Calculated properties

TaSi2(11−21) (C40 structure)–Al(001) interface by r2SCAN+rVV10 => work of interfacial separation per unit area 2.51 J/m², work of adhesion (limited to the metal's work of cohesion) 2.39 J/m², equilibrium wetting angle θeq 0 degrees, separation between the metal and substrate slabs 1.84 Å
Y2Ge2O7(100)/Y2SiO5(10-1) stack by r2SCAN+rVV10 => interface separation energy 1.68 J/m², shortest nearest-neighbour distance across the interface 1.90 Å, interfacial dipole 1.14 eV